Computed values

According to DFT-PBEsol, Co replacing Ni (Co_Ni) (site 5 of 5) in Fe1 Mn1 Ni6 (space group #123) (doped with 8.33% cobalt) has a N(E) within ~0.4 eV of EF of 0.953 states/eV per atom, a spin polarisation in the vicinity of the Fermi level of -11.30 %, a total magnetic moment per cell of 19.92 Bohr magnetons and a maximum spin magnetic moment on a single atom of 3.132 Bohr magnetons. According to DFT-PBEsol, Pd substituting for Ru in Ta2RuCo5 (space group Cmmm) (1 in 4) has a N(E) within ~0.4 eV of EF of 1.073 states/eV per atom.